First-principles data

* Heusler DyPd₂In: DFT-r2SCAN E_f -0.9 eV per atom